Calculated properties

ordered In₀.₅Ga₀.₅As, (100)-oriented film, about 12 Å thick ({11-20} on the underlying hexagonal axes), with Sb for the outermost As by PBE+D4 → ionization potential 4.8 eV
ZrSnS4 [C2/m], sheet, 2 layers by DFT (LDA) → ionization potential 6.7 eV
(100) Sr₂ZrTiO₆ surface [I4/m], 8.4 Å film by DFT-PBE → ionization potential 6.0 eV
brookite TiO2 [Pbca], (010) surface, 4.6 Å film by DFT (LDA) → ionization potential 8.4 eV [experimental value: TiO2 (anatase, I41/amd): ionisation energy = 7.3 eV (valence band maximum relative to vacuum)]
(11-20) Cs₂O surface [R-3m], 8.5 Å film by DFT-PBE → ionization potential 2.0 eV
(001) InTaS₂Se₂ surface [P2₁/c], 9.5 Å film by DFT-r2SCAN → ionization potential 5.0 eV
(11-20) ordered Sc₀.₅Ga₀.₅N surface [P3m1], 8.4 Å film by DFT-r2SCAN → ionization potential 4.5 eV
GaTeCl [Pnnm], 2D slab, 2 layers by PBE+D3 → ionization potential 6.5 eV